{"compound": "GaGeO3", "space_group": "P-31m", "method": "r²SCAN", "lattice parameter a [Å]": 4.956, "lattice constant c [Å]": 5.845, "density ρ [g/cm³]": 5.085, "average distance from each atom to its closest neighbor [Å]": 1.823, "min. O–1NN distance [Å]": 1.786, "distance from O to its farthest first-shell neighbor [Å]": 1.971}